1. Ni3Ag2CuSn2 (Pmm2): DFT (PBEsol) atomic volume 14.5 Å3/atom
2. Hf2SSe3, sheet: DFT (PBE) valence band maximum below the vacuum level 5.69 eV
3. Si-III: DFT-LDA (remark: doubtful: it includes the strain energy of another functional's geometry) E − E(diamond structure) 121.9 meV/atom
4. Hf2Ge (I4/mcm), -2% biaxial strain in the (001) plane: RPBE density of electronic states g(E) within roughly 0.2 eV on either side of the Fermi level 0.397 states/eV per atom